Calculated properties

compound	symmetry	case	functional	remark	result
TaW2MoS8	P3m1	-	LDA	doubtful: it includes the strain energy of another functional's geometry	ΔHf -1.09 eV per atom
CuCo7Nb4	P2/m	+1.5% uniaxial deformation along [001], cell otherwise fixed	PBE	-	mean nearest-neighbour distance 2.500 Å; minimum distance from Nb to its nearest neighbors 2.759 Å; maximum first-shell Nb–neighbour separation r_max 3.011 Å
In2PSb	P3m1	under 3 GPa pressure	PBE	-	min. optical phonon freq. at Γ (imag. as negative) 30.39 cm-1
NbSiC2	P63mc	under 8 GPa pressure	PET-OMAD-S (machine-learned potential)	-	average volume per atom 11.8 A^3/atom
TlGaSSe	-	sheet	PBE	doubtful	electron affinity χ 4.83 eV
ScGaO3	Cm	-	HSE03	-	theoretical minimum direct band gap 4.425 eV
PX-phase lead(II) titanate	-	(001) biaxial strain, ε∥ = +3%, ε⊥ = 0	PET-OMat-S (machine-learned potential)	-	E_strain 6.459 meV/atom; average in-plane normal stress (+ tensile, − compressive) 2.055 GPa
scandium sesquioxide (Sc2O3)	C2/m	under 4 GPa pressure	r2SCAN	-	enthalpy difference with respect to the R-3c structure 53.60 meV/atom